Simulation summary

yttrium-doped wurtzite AlN (16.7% of cation sites), (0001) film, εxx = εyy = -2%, single SQS cell (Al40Y8N48), lowest unconstrained switching pathway found, 48 f.u. switched by HSE06 on r²SCAN+rVV10 geometries -> computed band gap (at the transition state) 4.17 eV